Compound & Symmetry & Theory & Specific isochoric heat capacity c$_v$ at T = 298 K [J g⁻¹ K⁻¹] \\
\hline
Ca2AlCrO5 & Ima2 & r²SCAN+U & 0.699 \\
F$_8$Sc$_2$Sr & C2/m & r2SCAN & 0.699 \\
Mg14MnVO16 & P4/mmm & r²SCAN+U & 0.850 \\
PS$_4$Y & I4$_1$/acd & r2SCAN & 0.517 \\
CuGd$_2$KSe$_4$ & Cmcm & r²SCAN+rVV10 & 0.263 \\
calcite-type CO$_3$Zn & - & r2SCAN & 0.619 \\
BaF$_6$Sr$_2$ & I4/mmm & r2SCAN & 0.482 \\
PbSnTe2 & R-3m & r²SCAN+rVV10 & 0.170 \\